First-principles data

compound & case & theory & remark & result \\
\hline
oxygen on the nitrogen site near the interface of Si₃N₄ on polar-face Al₀.₂₅Ga₀.₇₅N & cation-polar (0001) Al₀.₂₅Ga₀.₇₅N/Si₃N₄ interface #1, site 4.1 Å into Al₀.₂₅Ga₀.₇₅N & TASK & one site in one model; the same calculation in HSE06 missed its lab check & trap energy ET − EV for the +1/-1 transition, with respect to the Al₀.₂₅Ga₀.₇₅N valence band 3.62 eV \\
vacancy on the Ga site near the interface of SiO₂ on both polar surfaces of Al₀.₂₅Ga₀.₇₅N & 3.9 Å into the Al₀.₂₅Ga₀.₇₅N from interface 2 (N-face (0001̄) Al₀.₂₅Ga₀.₇₅N against SiO₂), site bonded to 4 N & HISS & one site in one model; the same calculation in HSE06 missed its lab check & trap energy ET − EV for the 0/-1 transition, with respect to the Al₀.₂₅Ga₀.₇₅N valence band 1.82 eV \\